When a metal with a share of the trapped electrons at an O vacancy holding one H (charge -1; with two electrons trapped on metals) in a-InGaZnO4 (cooling rate 270 K/ps) is calculated with LAK ΔSCF on r²SCAN geometries (remark: not checked against measurements; a learned potential made the glass; most sites may ionize in a larger cell; some sites include a lasting rearrangement of the glass; most sites are probably less stable than at charge +1), the Ga 2p ΔBE spread (1σ over the 4 selected sites that are Ga) is 0.12 eV.